Simulation summary

Q: What does ωB97M-V//r2SCAN+rVV10 give for the reaction O-ZnMe* + O3 → O-Zn(OOOMe)* (oxidant's insertion; following O-H* + ZnMe2 → O-ZnMe* + CH4; the grafted Zn is bonded to one O of the surface) on hydroxylated (101) surface of α-cristobalite SiO2, 4.9 OH nm⁻², all single silanols (1.63 nm² simulation cell) (remark: not checked against measurements; a spin crossing wasn't calculated; its electronic state is in doubt; one determinant describes ozone poorly; the surface has already gained unpaired spins)?
A: The forward reaction barrier from the adsorbed state is 0.19 eV and the ΔE‡_overall, largest rise from any state to a subsequent one is 0.19 eV.

Q: What does DFT-r2SCAN give for a Ga atom (bonded to 5 O; 3.08 Å from the defect) at interstitial H (charge -1; as H on metal; nearest metals Ga at 1.6 Å, Zn at 2.7 Å, Ga at 3.1 Å, Ga at 3.2 Å and Zn at 3.3 Å) in amorphous In-Ga-Zn-O (In:Ga:Zn = 1:4:1) (remark: such values missed their lab check; a learned potential made the glass; usually not the lowest form at this charge)?
A: The nuclear quadrupole coupling constant C_Q of ⁷¹Ga is -15.3 MHz and the asymmetry parameter η of the electric field gradient tensor is 0.72.

Q: What does HSE06 (relaxed in HSE06) give for missing oxygen atom in amorphous In-Si-Zn oxide with In, Si and Zn in the atomic ratio 3:1:2 (E_F = E_C, 19 sampled sites capable of trapping electrons) (remark: a learned potential made the glass; not checked against measurements)?
A: The fraction of sites with stable charge state +2 is 58 % and the fraction of sites with stable charge state 0 is 42 %.

Task: estimate the DFT-HSE06 result for interstitial Ru in 4H-SiC [P63mc] (4H polytype, charge +1, spin 1/2, about Cs symmetry, nucleus: Si with 4 C at 1.84 to 1.88 Å, 4.01 Å from the atom with the most spin) (remark: the isotropic part lacks core polarization).
Answer: A_iso(²⁹Si) -68.2 MHz and A_dip(²⁹Si) (A∥ = A_iso + 2A_dip) -5.92 MHz

Q: What does DFT-r2SCAN give for an O atom (bonded to 3 In at 2.06 to 2.12 Å) (the lower in coupling of 2 such) in amorphous In2O3 (defect-free, quenched sample 6) (remark: such values missed their lab check; a learned potential made the glass)?
A: The C_Q (e²qQ/h) of ¹⁷O is 4.97 MHz and the asymmetry parameter η of the electric field gradient tensor is 0.65.

Task: estimate the B3LYP-D4/C-PCM result for Si-Cl scission by HF2⁻ (aq., Si(SiH3)3-Cl cluster for post-halogen-etch Si) (no additional explicit waters, 1 M etchant, associative pathway) (remark: this method missed its lab check; rough, as its top isn't a saddle; with so few waters the barrier may be far off).
Answer: Gibbs free energy rise ΔG (25 °C, between the two barrier-defining points of ωB97M-V) 30.3 kJ/mol

Task: estimate the r2SCAN+rVV10 result for wurtzite Al0.67Sc0.33N containing 16.7 at.% yttrium relative to total cations ((0001) film, equibiaxial strain -1%, one SQS realization (Al24Sc16Y8N48), lowest unconstrained path found for polarization switching in 48 f.u.) (remark: not checked against measurements).
Answer: ferroelectric switching barrier 51.1 meV per formula unit

Q: What does harmonic transition-state theory on rev-vdW-DF2 give for the surface reaction Hf(NH3)Cl_ads → Hf(NH3)_ads + Cl_ads on HfN(100), Hf/N termination (remark: this method missed its lab check on barriers)?
A: The base-10 logarithm of the forward reaction rate constant in s⁻¹ at 200 °C is 5.1, the base-10 logarithm of the forward reaction rate constant in s⁻¹ at 300 °C is 6.3 and the base-10 logarithm of the forward reaction rate constant in s⁻¹ at 400 °C is 7.2.

Q: What does rev-vdW-DF2 give for Al(hfac) adsorbed on Al/Cu-terminated θ-CuAl2(101) (hfac: hexafluoroacetylacetonate)?
A: The d_min(Al–Cu), adsorbate Al to surface Cu is 2.42 Å, the shortest Al(adsorbate)–Al(surface) bond length is 2.71 Å, the d_min(C–Cu), adsorbate C to surface Cu is 2.10 Å, the d_min(O–Al), adsorbate O to surface Al is 1.86 Å, the longest Al-O bond length in the adsorbate is 1.85 Å and the longest O-C bond length in the adsorbate is 1.50 Å.

Q: What does optB88-vdW on rev-vdW-DF2 geometries give for an ordered monolayer of the phosphonic acid C4H11O3P (R-PO(OH)2 → RPO3H* + ½ H2, R = butyl) on bare Pt(111) (4.28 molecules per nm², 2 per cell) (remark: not checked against measurements)?
A: The energy of reaction per attached molecule starting from the unfunctionalised substrate and the gas (negative if downhill) is -1.28 eV.

Task: estimate the ωB97M-V//ωB97X-D3(BJ) result for the gas-phase dissociative ionization e⁻ + Y(iPr)Cl2 → Y(iPr)Cl + Cl⁺ + 2 e⁻ (remark: not checked against measurements).
Answer: 0 K thermochemical limit for the reaction 18.44 eV

Q: What does DFT-r2SCAN give for a manganese–germanium defect pair (Mn(Ga)–Ge(Ga)) in hexagonal GaN (total magnetization (μB): 3 for q = +2, 4 for q = +1) (remark: the pair isn't bound at some charges)?
A: The mass-weighted lattice relaxation ΔQ between the +2 and +1 charge states is 1.36 amu^½ Å and the largest single-atom relaxation between charge states +2 and +1 is 0.14 Å.